Compound  System  Method  Remark  Length of the hop over the barrier [Å]  Largest net move of an atom of the glass in the hop over the barrier [Å]  Barrier of that single hop from its shallower side (at coarser settings) [eV]  Barrier of that single hop from its deeper side (at coarser settings) [eV]
amorphous Si30B8O72 (borosilicate glass, 4 B : 15 Si)  one CO2 molecule, at one cell's bottleneck, in a ring of 9 Si, 1 B and 10 O atoms, centred 1.81 Å from the nearest atom of the undisturbed glass, closest contact C to O 2.49 Å  r²SCAN+rVV10  the glass is a bond-switching model  4.8  0.6  0.25  1.09